| crystal | space group | method | remark | mixing energy relative to In2O3 and Sc2O3 in the C2/m structure [meV/atom] |
|---|---|---|---|---|
| Sc5InO9 | #8 | r2SCAN | doubtful: it includes the strain energy of another functional's geometry | 14.83 |